* hexagonal Ru [P63/mmc, No. 194], decohesion at a (0001) layer of aluminum atoms substituting for ruthenium, 15.79 Al atoms/nm² (1 per primitive in-plane cell), charge-neutral supercell, cleaved between atomic layers 2.13 Å apart: r2SCAN+rVV10 on r2SCAN geometries (remark: the same calculation in r2SCAN missed its lab check) change in the relaxed work of separation per Al atom (its segregation energy from the crystal to the new surface, negative if it embrittles) -0.29 eV, relative change in the relaxed work of separation (from the pure crystal's) -11.6 %